First-principles data

compound, space group, case, theory, remark, result
monoclinic HfO2, P21/c, "pair made of copper in an interstitial position and a sulfur-for-oxygen substitution (Cu_{i}–S_{O}), charge 0, spin 1/2, on the O site with 3 Hf at a mean 2.08 Å, about C1 symmetry, nucleus: O with 1 Cu at 1.98 Å and 3 Hf at 2.10 to 2.18 Å, 1.98 Å from the atom with the most spin", HSE06, this charge is never the stable one, isotropic ¹⁷O hyperfine coupling a -26.6 MHz; axial ¹⁷O hyperfine coupling b (A∥ = a + 2b) -9.33 MHz; quadrupole coupling eQVzz/h of ¹⁷O -1.73 MHz; field-gradient asymmetry η 0.55; net spin on the atom (in its Voronoi cell) 0.059 electrons; net s spin on the atom (in its PAW sphere) 0.003 electrons
baddeleyite (ZrO2), -, "pair made of a niobium-for-zirconium substitution and a hafnium-for-zirconium substitution (Nb_{Zr}–Hf_{Zr}), charge -1, spin 1, about C1 symmetry, nucleus: O with 2 Zr at 2.14 to 2.23 Å, 1 Hf at 2.19 Å and 1 Nb at 2.23 Å, 2.23 Å from the atom with the most spin", PBEsol on HSE06 geometries, -, isotropic ¹⁷O hyperfine coupling a 1.99 MHz; axial ¹⁷O hyperfine coupling b (A∥ = a + 2b) -1.76 MHz; quadrupole coupling eQVzz/h of ¹⁷O -0.92 MHz; net spin on the atom (in its Voronoi cell) 0.063 electrons
α-Al2O3, -, "pair made of a zinc-for-aluminum substitution and a gallium-for-aluminum substitution (Zn_{Al}–Ga_{Al}), charge 0, spin 1/2, about C1 symmetry, nucleus: O with 3 Al at 1.84 to 1.92 Å and 1 Zn at 2.16 Å, 2.66 Å from the atom with the most spin", r2SCAN on HSE06 geometries, "HSE06, which gave the structure, may spread the hole too far; in a test radical the isotropic part was over 25% off the all-electron value", isotropic ¹⁷O hyperfine coupling a -5.54 MHz; axial ¹⁷O hyperfine coupling b (A∥ = a + 2b) -6.96 MHz